Q: What does r²SCAN+rVV10 give for one Au atom on free-standing monolayer 1H-MoS2 with one S vacancy in the upper face, at 4% biaxial tension (where it lands from below) (remark: this method missed its lab check)?
A: The atom height above the monolayer mid-plane is -3.65 Å.

Task: estimate the HSE06 result for a hydrogen–hydrogen defect pair (Hᵢ–Hᵢ) in monoclinic HfO₂ [P2₁/c, monoclinic] (charge +1, spin 1/2, about C1 symmetry, nucleus: O with 4 Hf at 2.12 to 2.28 Å, 2.13 Å from the atom with the most spin) (remark: this charge is never the stable one).
Answer: smallest-magnitude principal value of the ¹⁷O hyperfine tensor 4.19 MHz, ¹⁷O principal hyperfine coupling constant (middle by magnitude) 5.94 MHz, principal component of A(¹⁷O) with the largest absolute value -15.7 MHz and core contribution to the ¹⁷O Fermi contact term 3.79 MHz

Q: What does r²SCAN give for W at the (10-13)[1-210] symmetric tilt grain boundary in hcp Ru (substituting for Ru 3.6 Å from the boundary plane, one solute atom per 0.67 nm²) (remark: this method missed its lab check)?
A: The impurity segregation energy with respect to the substitutional position in bulk Ru (negative = attractive) is -0.04 eV.

Task: estimate the r²SCAN result for tetragonal WSi₂ [I4/mmm, tetragonal] (C11b structure, in tension along [100], other stresses relaxed) (remark: not checked against measurements; in r2SCAN an instability sets in before the peak).
Answer: engineering tensile strain at peak stress 15.7 %

Q: What does r²SCAN-D4//ωB97X-D3(BJ) give for dissociative electron attachment to gas-phase MoBr₅ yielding MoBr₄⁻ + Br (remark: not checked against measurements)?
A: The minimum energy thermochemically required for the reaction at 0 K is -1.20 eV.

Q: What does rev-vdW-DF2 give for W substituting for Se in an isolated 2H-WSe₂ monolayer biaxially stretched by 2%?
A: The favored charge state with the Fermi energy at the gap centre is 0.00 e.

Q: What does HSE06 give for interstitial Si in B-Ta2O5 [C2/c] (remark: a lower state may be missing; the host's gap is unsure; this method missed its lab check)?
A: The (3+/4+) CTL above the VBM is 3.98 eV and the (3+/4+) CTL below the CBM is 0.78 eV.

Q: What does HSE06 on r²SCAN geometries give for an In atom (neighbours O at 2.04, 2.10, 2.15, 2.16 and 2.20 Å; nearest metal Ga at 3.01 Å; 3.77 Å from the defect) at an O vacancy (charge +1; the missing O was bonded to 1 Ga and 3 Zn; nearest metals Zn at 1.8 Å, Zn at 1.8 Å, Zn at 2.1 Å, Ga at 2.7 Å and In at 3.5 Å) in amorphous In-Ga-Zn oxide (In:Ga:Zn = 1:2:1) (remark: not checked against measurements; a learned potential made the glass; it may ionize in a larger cell; this method's Ga and In couplings were 30 to 70% too small in two measured radicals; the isotropic part lacks core polarization; this form is never the stable one in HSE06)?
A: The ¹¹⁵In isotropic hyperfine coupling constant is 95.0 MHz, the ¹¹⁵In HFCC (smallest-magnitude principal component) is 95.0 MHz, the principal value of A(¹¹⁵In) with the second-largest magnitude is 95.0 MHz and the ¹¹⁵In hyperfine coupling tensor principal component (largest in magnitude) is 96.0 MHz.

Q: What does LDA give for polar o-Hf₀.₅Zr₀.₅O₂ with 12.5% of the cations replaced by Ti ((111) film at 0% biaxial strain, one quasi-random Hf14Zr14Ti4O64 cell, single domain, axis 1 the long one and 3 along the polarization as counted from fluorite) (remark: not checked against measurements)?
A: The piezoelectric stress coefficient e33 is -1.88 C m⁻², the piezoelectric stress coefficient e31 is -2.10 C m⁻², the piezoelectric stress coefficient e32 is -1.93 C m⁻², the piezoelectric stress coefficient e15 is -0.39 C m⁻² and the piezoelectric stress coefficient e24 is 0.85 C m⁻².

Task: estimate the LAK on r²SCAN geometries result for a Ga atom (bonded to 5 O; 3.52 Å from the defect) at an O vacancy holding one H (charge +1; as H on metal; the missing O was bonded to 3 In and 1 Ga; nearest metals In at 2.2 Å, Ga at 2.3 Å, In at 2.3 Å, In at 2.7 Å and Ga at 3.6 Å) in amorphous InGaZnO₄ (remark: such values missed their lab check; a learned potential made the glass).
Answer: quadrupole interaction constant C_Q of the ⁷¹Ga nucleus -15.7 MHz

Task: estimate the PBEsol (partly with r²SCAN force constants) + T-matrix and Boltzmann transport result for a ruthenium substitutional on germanium in zincblende GeSi [F-43m, cubic] (ordered model, neutral, 1e20 defects/cm³) (remark: the same calculation in r2SCAN missed its lab check; from a small supercell, whose images affect the defect strongly; the real, disordered material conducts heat much less well).
Answer: kL (T = 300 K, boundary scattering length 20 nm) 7.77 W/m·K, kL (T = 300 K, boundary scattering length 100 nm) 17.1 W/m·K and kL (T = 300 K, boundary scattering length 1000 nm) 36.0 W/m·K

Q: What does r²SCAN give for a Zn atom (bonded to 4 O; 3.73 Å from the defect) at an O vacancy (charge +2; the missing O was bonded to 4 Zn; nearest metals Zn at 2.1 Å, Zn at 2.5 Å, Zn at 2.6 Å, Zn at 2.7 Å and Zn at 3.7 Å) in a-InZnO (In:Zn = 1:5) (remark: not checked against measurements; a learned potential made the glass; includes a lasting rearrangement of the glass; without the cell's charged background, about 0.2 eV higher per unit of positive charge; with the core hole its sign may differ)?
A: The Zn 1s XPS binding energy shift (initial-state approximation) referenced to the mean of all Zn sites in the defect-free film is 0.04 eV and the initial-state contribution to the Zn 1s binding energy shift, referenced to the same atom with no defect present is 0.16 eV.

Task: estimate the PBE0-D4//rev-vdW-DF2 result for the sublimation Hf2(C6H18N4Si)2(NMe2)4(s) → Hf2(C6H18N4Si)2(NMe2)4(g) (C6H18N4Si has SMILES CN(C)[Si]([N-2])(N(C)C)N(C)C) (molecular crystal, space group P21/c, 2 formula units per primitive cell) (remark: the same calculation in rev-vdW-DF2 missed its lab check on differences between like compounds).
Answer: static-lattice sublimation energy 147.9 kJ/mol, molar enthalpy of sublimation at T = 298 K 144.4 kJ/mol and DFT-D4 dispersion term in the electronic sublimation energy 176.2 kJ/mol

Q: What does rev-vdW-DF2//r²SCAN+rVV10 give for the reaction 2 N(surface) + 3 H2O(g) → 3 O(surface) + 2 NH3(g) on rearranged form of bare β-Si3N4(0001), after replacing 2 N by 3 O at 2.0 places per nm² (1.50 nm² cell) (remark: not checked against measurements; a rebuilt layer, which a real surface needn't reach; its edge-sharing tetrahedra may be unusually reactive)?
A: The mean ΔE_rxn from zero up to this coverage is -5.24 eV and the average reaction energy from 1.3 per nm² to this coverage is -6.29 eV.

Task: estimate the HSE06 (partly with r²SCAN force constants) + T-matrix and Boltzmann transport result for an aluminum substitutional on indium in bixbyite In₂O₃ (S6-symmetric In site, neutral, 1e20 defects/cm³) (remark: the same calculation in r2SCAN missed its lab check).
Answer: ⟨τph-def⁻¹⟩ at 0.5 THz (IFC perturbation only) 0.0038 ns⁻¹, ⟨τph-def⁻¹⟩ at 1 THz (IFC perturbation only) 0.059 ns⁻¹, ⟨τph-def⁻¹⟩ at 1.5 THz (IFC perturbation only) 0.33 ns⁻¹, ⟨τph-def⁻¹⟩ at 2 THz (IFC perturbation only) 1.2 ns⁻¹, ⟨τph-def⁻¹⟩ at 3 THz (IFC perturbation only) 13 ns⁻¹ and ⟨τph-def⁻¹⟩ at 4 THz (IFC perturbation only) 18 ns⁻¹

Task: estimate the HSE06 result for H interstitial in amorphous Ga-Zn-O (Ga:Zn = 5:1) (mean over 13 sites with 1 Ga + 1 Zn around the site, Fermi level at the conduction band minimum, against ½H2) (remark: a learned potential made the glass; not checked against measurements).
Answer: E_f (q = -1, hydride only at q = -1) 0.50 eV

Q: What does r²SCAN give for a free-standing 0.75 nm thick (110) film of CoSi2 [Fm-3m] (4 atomic layers, with 5 N atoms/nm² adsorbed in an ordered layer on the top face, 300 K, current along [1-10]) (remark: not checked against measurements)?
A: The conductance per unit width in the ballistic limit (Fermi energy shifted by -0.2 eV) is 5.32 G₀/nm, the conductance per unit width in the ballistic limit (Fermi energy shifted by -0.1 eV) is 5.42 G₀/nm, the conductance per unit width in the ballistic limit (Fermi energy shifted by +0.1 eV) is 6.01 G₀/nm and the conductance per unit width in the ballistic limit (Fermi energy shifted by +0.2 eV) is 5.07 G₀/nm.

Q: What does optB88-vdW//rev-vdW-DF2 give for the reaction Al(CH3CH(CH2)CH3)2(CH3)* → Al(CH3CH(CH2)CH3)(CH3)* + CH3CH(CH2)CH3* on Al-terminated γ-TiAl(110) (remark: this method puts whole depositions too far uphill)?
A: The ΔE_rxn (species adsorbed separately) is -0.18 eV.

Q: What does transition-state theory on optB88-vdW//r²SCAN+rVV10 give for MoO2Cl2 adsorbed on a full inhibitor layer of acetic acid (bound by AcOH → C2H3O2* + ½ H2; 7.4 per nm²), less one molecule per cell, on bare W(110) surface (1.48 nm² cell, gas at 10 Pa) (remark: not checked against measurements; the inhibitors move aside, over an unknown barrier; with estimated vibrations)?
A: The lg θeq for molecular adsorption at 400 °C, with no reactions considered is -5.9.

Task: estimate the r²SCAN result for a mercury substitutional on silicon in α-quartz SiO₂ [P3₂21, trigonal] (charge -2).
Answer: 2-atom average of the O net atomic charge (Bader) at 2.1 Å from the defect center -1.42 e, 2-atom average of the O net atomic charge (Bader) at 2.2 Å from the defect center -1.47 e, q_Bader(Si) for one atom 3.1 Å from the defect center 3.20 e, 2-atom average of the Si net atomic charge (Bader) at 3.2 Å from the defect center 3.19 e, q_Bader(O) for one atom 3.3 Å from the defect center -1.62 e and 3-atom average of the O net atomic charge (Bader) at 3.4 Å from the defect center -1.62 e

Task: estimate the rev-vdW-DF2//r²SCAN+rVV10 result for the reaction GeH2* → Ge* + H2(g) (elimination from an adsorbed fragment; the group's H leaves with one of its own H atoms) bridging the two atoms of one dimer (Ge and Ge) on clean Ge(001)-(2×1) apart from the reaction site (2.56 nm² cell) (remark: not checked against measurements; the surface rearranged as it relaxed).
Answer: activation energy Ea 0.90 eV and backward barrier from the adsorbed products 0.72 eV

Q: What does HSE06 give for near-interface C_Si in SiO₂/4H-SiC (polar faces) (0.8 Å into the 4H-SiC from interface 1, the Si face, (0001), of 4H-SiC against SiO2, at a site bonded to 3 C + 1 O) (remark: one site in one model; its depth differs with its charge; this method missed its lab check)?
A: The isotropic C-13 hyperfine coupling of the atom with the largest spin density, charge state +1 is 207.7 MHz.

Task: estimate the PBEsol ΔSCF on r²SCAN+rVV10 geometries result for a surface Ti atom (bonded to H and 8 Si; level with the adsorbate-free surface's top heavy atom) beside intact adsorbed SiHMe3 on bare (001) surface of C54-TiSi₂ (coverage 0.64 per nm²) (remark: its lab check passed, but had no case like this; the thin slab distorts; the surface is metastable, as it has a lower form; its calibration, in a metal, may not carry over; at best metastable, as a reacted form is lower).
Answer: titanium 2p3/2 electron binding energy below the Fermi level after calibration against a single experimental peak 453.76 eV

Task: estimate the PBEsol on HSE06 geometries result for a nickel substitutional on gallium in monoclinic Ga₂O₃ (charge 0, spin 1/2, on the Ga site with 6 O at a mean 2.00 Å, about C1 symmetry, nucleus: Ga with 4 O at 1.81 to 1.87 Å, 3.37 Å from the atom with the most spin) (remark: the isotropic part lacks core polarization).
Answer: Fermi contact term for ⁶⁹Ga 20.6 MHz and b(⁶⁹Ga) (axial hf term, A∥ = a + 2b) 2.68 MHz